Calculations on KHPO3F (P21) with r2SCAN yield a bandgap pressure coefficient αP of 136 meV/GPa, a computed band-gap deformation potential dE_g/d ln V of -2.86 eV, a computed volume deformation potential of the minimum direct band gap of -2.86 eV and a modulus of hydrostatic compression of 21.0 GPa.